Relaxed structures from a DFT study of the reaction TiCl4 → TiCl3* + Cl* (dissociative adsorption) on bare InAs(110)

They can include metastable forms and reference structures, such as a clean host or a free molecule. Learned potentials proposed many of the starting structures, and made any amorphous part.

A slab (As30Cl4In30Ti), relaxed in r2SCAN+rVV10 with the first 24 atoms held:
65
Lattice="12.9027 0 0 0 12.1648 0 0 0 25" pbc="T T F"
As 2.15 1.718 6.001
As 6.451 1.719 6
As 10.752 1.718 6.001
As 2.151 7.801 6
As 6.451 7.801 6
As 10.752 7.801 6
In 0 0.429 6.724
In 4.301 0.43 6.723
In 8.601 0.43 6.723
In 0 6.512 6.723
In 4.301 6.512 6.723
In 8.602 6.512 6.723
In 2.15 3.001 8.326
In 6.451 3 8.326
In 10.753 3.001 8.326
In 2.151 9.083 8.326
In 6.451 9.083 8.326
In 10.752 9.083 8.326
As 0 4.536 8.421
As 4.301 4.535 8.42
As 8.602 4.535 8.42
As 0 10.617 8.421
As 4.301 10.618 8.421
As 8.602 10.618 8.421
As 6.451 1.52 10.54
As 2.142 1.542 10.561
As 10.759 1.542 10.56
In 0 6.06 10.571
In 4.286 6.099 10.555
In 8.616 6.099 10.555
As 2.132 7.631 10.556
As 6.451 7.633 10.574
As 10.77 7.631 10.556
In 0 12.142 10.578
In 4.28 12.153 10.575
In 8.622 12.153 10.576
In 6.451 3.205 12.569
As 0 4.522 12.712
As 4.236 4.569 12.713
As 8.666 4.569 12.713
As -0.001 10.616 12.733
As 4.296 10.58 12.68
As 8.605 10.58 12.68
In 2.132 2.955 12.814
In 10.77 2.955 12.814
In 2.141 9.059 12.803
In 6.451 9.057 12.841
In 10.76 9.059 12.804
In -0.001 0.433 14.436
In -0.001 6.5 14.411
In 4.301 6.526 14.446
In 8.6 6.526 14.445
In 4.125 0.172 14.588
In 8.776 0.173 14.588
As 6.45 1.57 14.671
As 2.138 7.803 15.141
As 10.763 7.803 15.141
As 2.133 1.739 15.159
As 10.769 1.739 15.159
As 6.451 7.799 15.177
Cl 4.835 11.118 16.733
Cl 8.067 11.121 16.736
Ti 6.451 0.829 16.956
Cl 4.804 1.986 17.89
Cl 8.096 1.992 17.888

A slab (As30Cl4In30Ti), relaxed in r2SCAN+rVV10 with the first 24 atoms held:
65
Lattice="12.9027 0 0 0 12.1648 0 0 0 25" pbc="T T F"
As 2.15 1.718 6.001
As 6.451 1.719 6
As 10.752 1.718 6.001
As 2.151 7.801 6
As 6.451 7.801 6
As 10.752 7.801 6
In 0 0.429 6.724
In 4.301 0.43 6.723
In 8.601 0.43 6.723
In 0 6.512 6.723
In 4.301 6.512 6.723
In 8.602 6.512 6.723
In 2.15 3.001 8.326
In 6.451 3 8.326
In 10.753 3.001 8.326
In 2.151 9.083 8.326
In 6.451 9.083 8.326
In 10.752 9.083 8.326
As 0 4.536 8.421
As 4.301 4.535 8.42
As 8.602 4.535 8.42
As 0 10.617 8.421
As 4.301 10.618 8.421
As 8.602 10.618 8.421
In 8.59 6.122 10.526
As 2.162 1.539 10.56
As 6.438 1.543 10.568
As 10.759 1.519 10.551
In 0 6.086 10.573
In 4.299 6.077 10.568
As 2.152 7.629 10.565
As 6.436 7.646 10.563
As 10.755 7.646 10.566
In 0.022 12.148 10.573
In 4.302 12.13 10.582
In 8.586 12.161 10.561
As 8.566 4.593 12.637
In 10.716 3.115 12.666
As 4.292 4.549 12.721
As 0.004 4.559 12.722
As 0.018 10.585 12.708
As 4.31 10.567 12.721
As 8.604 10.591 12.692
In 2.148 3.009 12.777
In 6.449 3.03 12.78
In 2.153 9.018 12.844
In 10.765 9.047 12.839
In 6.467 9.019 12.855
In 0.153 0.354 14.435
In 4.3 0.413 14.365
In 8.399 0.373 14.378
In 4.316 6.498 14.468
In 8.675 6.369 14.56
In 12.866 6.411 14.584
As 10.73 1.538 14.839
As 2.204 1.759 15.124
As 6.392 1.774 15.146
As 6.498 7.735 15.169
As 2.145 7.756 15.171
As 10.755 7.832 15.153
Cl 9.141 4.242 16.211
Cl 12.456 4.646 16.814
Ti 10.967 2.933 17.018
Cl 12.537 1.403 17.57
Cl 9.78 2.535 18.831

A slab (As30Cl4In30Ti), relaxed in r2SCAN+rVV10 with the first 24 atoms held:
65
Lattice="12.9027 0 0 0 12.1648 0 0 0 25" pbc="T T F"
As 2.15 1.718 6.001
As 6.451 1.719 6
As 10.752 1.718 6.001
As 2.151 7.801 6
As 6.451 7.801 6
As 10.752 7.801 6
In 0 0.429 6.724
In 4.301 0.43 6.723
In 8.601 0.43 6.723
In 0 6.512 6.723
In 4.301 6.512 6.723
In 8.602 6.512 6.723
In 2.15 3.001 8.326
In 6.451 3 8.326
In 10.753 3.001 8.326
In 2.151 9.083 8.326
In 6.451 9.083 8.326
In 10.752 9.083 8.326
As 0 4.536 8.421
As 4.301 4.535 8.42
As 8.602 4.535 8.42
As 0 10.617 8.421
As 4.301 10.618 8.421
As 8.602 10.618 8.421
In 8.612 6.121 10.526
As 2.136 1.539 10.559
As 6.442 1.518 10.551
As 10.762 1.543 10.567
In 0 6.078 10.569
In 4.299 6.083 10.572
As 2.148 7.629 10.565
As 6.446 7.645 10.565
As 10.766 7.647 10.564
In 4.276 12.148 10.573
In 12.898 12.131 10.582
In 8.615 12.161 10.561
As 8.634 4.591 12.636
In 6.484 3.112 12.668
As 0.006 4.55 12.721
As 4.294 4.558 12.722
As 4.278 10.585 12.708
As 8.595 10.591 12.691
As 12.888 10.568 12.721
In 2.15 3.009 12.776
In 10.752 3.03 12.78
In 2.142 9.02 12.842
In 6.434 9.048 12.837
In 10.732 9.019 12.855
In 4.144 0.354 14.437
In 8.8 0.373 14.377
In 12.899 0.413 14.364
In 12.883 6.499 14.467
In 4.333 6.414 14.58
In 8.525 6.369 14.557
As 6.47 1.538 14.842
As 2.092 1.759 15.124
As 10.807 1.775 15.145
As 10.701 7.735 15.169
As 2.151 7.758 15.171
As 6.446 7.832 15.151
Cl 8.054 4.238 16.209
Cl 4.734 4.646 16.816
Ti 6.225 2.939 17.02
Cl 4.664 1.399 17.566
Cl 7.399 2.557 18.845

A slab (As30Cl4In30Ti), relaxed in r2SCAN+rVV10 with the first 24 atoms held:
65
Lattice="12.9027 0 0 0 12.1648 0 0 0 25" pbc="T T F"
As 2.15 1.718 6.001
As 6.451 1.719 6
As 10.752 1.718 6.001
As 2.15 7.801 6
As 6.451 7.801 6
As 10.752 7.801 6
In 0 0.429 6.724
In 4.301 0.43 6.723
In 8.601 0.43 6.723
In 0 6.512 6.722
In 4.301 6.512 6.723
In 8.602 6.512 6.723
In 2.15 3.001 8.326
In 6.451 3 8.326
In 10.753 3.001 8.326
In 2.151 9.083 8.326
In 6.451 9.083 8.326
In 10.752 9.083 8.326
As 0 4.536 8.421
As 4.301 4.535 8.42
As 8.602 4.535 8.42
As 0 10.617 8.421
As 4.301 10.618 8.421
As 8.602 10.618 8.421
As 6.453 1.521 10.539
As 2.144 1.541 10.559
As 10.762 1.54 10.559
In 0 6.056 10.574
In 4.288 6.098 10.558
In 8.616 6.098 10.557
As 2.132 7.627 10.554
As 6.451 7.635 10.577
As 10.772 7.629 10.552
In 0.002 12.139 10.58
In 4.282 12.153 10.578
In 8.621 12.152 10.578
In 6.45 3.207 12.568
As 0 4.52 12.717
As 4.236 4.571 12.716
As 8.667 4.567 12.714
As 0.002 10.61 12.733
As 4.297 10.579 12.685
As 8.606 10.577 12.684
In 2.134 2.953 12.814
In 10.771 2.952 12.813
In 2.145 9.055 12.8
In 6.451 9.057 12.845
In 10.76 9.056 12.799
In 0.001 0.431 14.433
In 8.6 6.527 14.443
In 12.901 6.502 14.412
In 4.303 6.525 14.453
In 4.124 0.172 14.592
In 8.781 0.17 14.592
As 6.453 1.565 14.66
As 2.138 7.804 15.141
As 10.762 7.806 15.141
As 2.131 1.738 15.16
As 10.773 1.737 15.159
As 6.453 7.802 15.182
Cl 8.068 11.136 16.747
Cl 4.836 11.144 16.755
Ti 6.453 0.853 16.953
Cl 4.808 2.029 17.87
Cl 8.101 2.023 17.87

A slab (As30Cl4In30Ti), relaxed in r2SCAN+rVV10 with the first 24 atoms held:
65
Lattice="12.9027 0 0 0 12.1648 0 0 0 25" pbc="T T F"
As 2.15 1.718 6.001
As 6.451 1.719 6
As 10.752 1.718 6.001
As 2.151 7.801 6
As 6.451 7.801 6
As 10.752 7.801 6
In 0 0.429 6.724
In 4.301 0.43 6.723
In 8.601 0.43 6.723
In 0 6.512 6.723
In 4.301 6.512 6.723
In 8.602 6.512 6.723
In 2.15 3.001 8.326
In 6.451 3 8.326
In 10.753 3.001 8.326
In 2.151 9.083 8.326
In 6.451 9.083 8.326
In 10.752 9.083 8.326
As 0 4.536 8.421
As 4.301 4.535 8.42
As 8.602 4.535 8.42
As 0 10.617 8.421
As 4.301 10.618 8.421
As 8.602 10.618 8.421
As 6.446 1.508 10.532
In 8.606 6.108 10.545
As 2.14 1.542 10.561
As 10.765 1.535 10.565
In 0.002 6.066 10.575
In 4.294 6.103 10.55
As 2.137 7.636 10.564
As 10.765 7.637 10.564
As 6.45 7.651 10.579
In 0.006 12.133 10.584
In 4.271 12.149 10.576
In 8.62 12.154 10.566
In 6.439 3.129 12.61
As 0.03 4.517 12.713
As 4.264 4.572 12.691
As 8.633 4.555 12.666
As 0.01 10.59 12.733
As 4.286 10.635 12.706
As 8.589 10.575 12.694
In 2.176 2.951 12.815
In 10.771 3.012 12.778
In 2.178 9.046 12.83
In 10.761 9.044 12.831
In 6.397 9.061 12.86
In 8.818 0.35 14.382
In 0.034 0.41 14.418
In 0.014 6.49 14.422
In 8.577 6.444 14.47
In 4.322 6.46 14.513
As 6.426 1.492 14.747
In 4.051 0.038 14.793
As 10.748 7.751 15.14
As 2.123 1.755 15.167
As 10.814 1.76 15.15
As 2.153 7.776 15.162
As 6.464 7.798 15.168
Cl 8.323 4.276 16.537
Cl 4.679 4.265 16.565
Ti 6.505 3 16.655
Cl 4.476 10.827 16.693
Cl 6.533 1.724 18.404

A slab (As30Cl4In30Ti), relaxed in r2SCAN+rVV10 with the first 24 atoms held:
65
Lattice="12.9027 0 0 0 12.1648 0 0 0 25" pbc="T T F"
As 2.15 1.718 6.001
As 6.451 1.719 6
As 10.752 1.718 6.001
As 2.15 7.801 6
As 6.451 7.801 6
As 10.752 7.801 6
In 0 0.429 6.724
In 4.301 0.43 6.723
In 8.601 0.43 6.723
In 0 6.512 6.722
In 4.301 6.512 6.723
In 8.602 6.512 6.723
In 2.15 3.001 8.326
In 6.451 3 8.326
In 10.753 3.001 8.326
In 2.151 9.083 8.326
In 6.451 9.083 8.326
In 10.752 9.083 8.326
As 0 4.536 8.421
As 4.301 4.535 8.42
As 8.602 4.535 8.42
As 0 10.617 8.421
As 4.301 10.618 8.421
As 8.602 10.618 8.421
As 6.446 1.508 10.532
In 8.606 6.108 10.544
As 2.14 1.542 10.561
As 10.765 1.535 10.565
In 0.002 6.066 10.575
In 4.294 6.103 10.551
As 2.137 7.635 10.564
As 10.765 7.637 10.563
As 6.45 7.651 10.579
In 0.006 12.133 10.584
In 4.271 12.149 10.576
In 8.62 12.154 10.566
In 6.439 3.13 12.61
As 0.03 4.517 12.714
As 4.264 4.572 12.692
As 8.634 4.555 12.665
As 0.01 10.59 12.733
As 4.286 10.634 12.705
As 8.589 10.574 12.694
In 2.175 2.95 12.816
In 10.772 3.011 12.778
In 2.178 9.046 12.83
In 10.761 9.043 12.831
In 6.396 9.061 12.86
In 8.82 0.348 14.381
In 0.035 0.409 14.418
In 0.013 6.49 14.423
In 8.576 6.444 14.47
In 4.322 6.461 14.512
As 6.427 1.492 14.745
In 4.052 0.038 14.793
As 10.747 7.751 15.14
As 2.124 1.754 15.167
As 10.814 1.759 15.15
As 2.153 7.777 15.161
As 6.464 7.797 15.169
Cl 8.323 4.276 16.533
Cl 4.679 4.26 16.567
Ti 6.505 2.997 16.654
Cl 4.479 10.825 16.691
Cl 6.539 1.715 18.399
